Calculated properties

crystal  space group  functional  result
Ba2V2Te2O11  P21/m  r²SCAN+U  shear modulus G 23 GPa; tensile modulus 60 GPa
GdZn2  Imma, No. 74  DFT-r2SCAN  calculated energy gap 0.0 eV